Simulation summary

Formula, System, Theory, Remark, Thermochemical threshold energy at 0 K [eV]
the gas-phase dissociative electron attachment e⁻ + MoOCl(OEt) → MoCl(OEt)⁻ + O, -, B2GP-PLYP-D3(BJ)//ωB97X-D3(BJ), not checked against measurements, 5.55
gas-phase dissociative electron attachment e⁻ + ZnEt(NiPr2) → Zn(NiPr2)⁻ + C2H5, -, B2GP-PLYP-D3(BJ)//ωB97X-D3(BJ), not checked against measurements, 1.72
dipolar dissociation (DD) channel e⁻ + POCl₂ → O⁻ + [PCl₂]⁺ + e⁻ (gas phase), -, ωB97M-V//ωB97X-D3(BJ), not checked against measurements, 11.81
Br⁻ production by DEA to gas-phase PtOBr₂ with PtOBr as the neutral fragment, -, PBE0-D3(BJ)//ωB97X-D3(BJ), not checked against measurements; a ground state's spin is unsure, -1.39
gas-phase dissociative ionization e⁻ + Me2NNH2 → NMe2⁺ + NH2 + 2 e⁻, "parent molecule: 1,1-dimethylhydrazine", r2SCAN-D4//ωB97X-D3(BJ), "a ground state's spin is unsure; the ion is taken intact, though it has a lower isomer", 10.85
electron-impact cracking of MoBr(CO) gas to MoBr⁺ + CO + 2e⁻, -, CCSD(T)//ωB97X-D3(BJ), not checked against measurements, 9.48
the gas-phase dissociative ionization e⁻ + [GaI3]2 → GaI3⁺ + GaI3 + 2 e⁻, -, ωB97M-V//ωB97X-D3(BJ), not checked against measurements, 10.14
the gas-phase dissociative electron attachment e⁻ + nBuSH → CH3CH2CH2CHSH⁻ + H, parent molecule: 1-butanethiol, B2GP-PLYP-D3(BJ)//ωB97X-D3(BJ), not checked against measurements, 3.33